At the DFT-PBEsol level, a neutral nickel-on-silicon antisite (10-fold site) in rhombohedral NiCoSi4 in R-3m (24-atom cell) shows an average outward breathing displacement of the defect's nearest neighbours of -0.007 Å and a largest displacement magnitude among host-lattice atoms of 0.060 Å. According to PBE0@PBE, trigonal ZrCdCSe in P3m1 has a calculated VBM–CBM gap of 2.29 eV. According to PBE+rVV10L, SiC3 in R3m has a calculated minimum direct band gap of 2.999 eV. According to DFT-HSE06, ilmenite SnMgO3(11-20) (8.0 Å film) has an EA of 5.04 eV.